hafnium zirconate in P-1, No. 2, substitutional C impurity at the Hf site (CHf), alloy with ordered site occupancies / DD-RSH-CAM (remark: this charge state isn't settled) / d$_{NN}$(C–O) at q = 0: 1.25 Å / off-centre displacement of the C atom at charge 0: 1.33 Å / d$_{NN}$(C–O) at q = -2: 1.31 Å / off-centre displacement of the C atom at charge -2: 0.96 Å
β-gallia, substitutional C impurity at the O site (CO), Wyckoff position 4i, 3-fold coordinated by Ga, average bond length 1.87 Å / DFT-r2SCAN / d$_{NN}$(C–O) at q = +1: 1.44 Å / off-centre displacement of the C atom at charge +1: 0.73 Å / d$_{NN}$(C–O) at q = 0: 1.57 Å / off-centre displacement of the C atom at charge 0: 0.60 Å / d$_{NN}$(C–Ga) at q = -1: 1.87 Å / off-centre displacement of the C atom at charge -1: 0.07 Å
cubic scandium(III) oxide in Ia-3, No. 206, substitutional C impurity at the O site (CO) / DFT-HSE06 (remark: this charge state isn't settled) / d$_{NN}$(C–O) at q = +4: 1.30 Å / off-centre displacement of the C atom at charge +4: 2.04 Å / d$_{NN}$(C–O) at q = +3: 1.40 Å / off-centre displacement of the C atom at charge +3: 1.96 Å / d$_{NN}$(C–O) at q = +2: 1.34 Å / off-centre displacement of the C atom at charge +2: 0.94 Å
rhombohedral YOF in R-3m, C on O's site / DFT-HSE06 / d$_{NN}$(C–O) at q = +6: 1.26 Å / off-centre displacement of the C atom at charge +6: 1.94 Å / d$_{NN}$(C–O) at q = +4: 1.30 Å / off-centre displacement of the C atom at charge +4: 1.09 Å / d$_{NN}$(C–O) at q = +2: 1.34 Å / off-centre displacement of the C atom at charge +2: 0.30 Å
quartz (silicon dioxide) in P3$_{2}$21, No. 154, substitutional C impurity at the Si site (CSi) / DD-RSH-CAM / d$_{NN}$(C–O) at q = +2: 1.23 Å / off-centre displacement of the C atom at charge +2: 0.78 Å / d$_{NN}$(C–O) at q = +1: 1.25 Å / off-centre displacement of the C atom at charge +1: 0.69 Å / d$_{NN}$(C–O) at q = 0: 1.37 Å / off-centre displacement of the C atom at charge 0: 0.07 Å
Y$_{3}$Al$_{5}$O$_{12}$ garnet, substitutional C impurity at the O site (CO) / DD-RSH-CAM (remark: this charge state isn't settled) / d$_{NN}$(C–O) at q = +4: 1.25 Å / off-centre displacement of the C atom at charge +4: 1.75 Å / d$_{NN}$(C–O) at q = +2: 1.51 Å / off-centre displacement of the C atom at charge +2: 1.24 Å / d$_{NN}$(C–O) at q = +1: 1.50 Å / off-centre displacement of the C atom at charge +1: 0.67 Å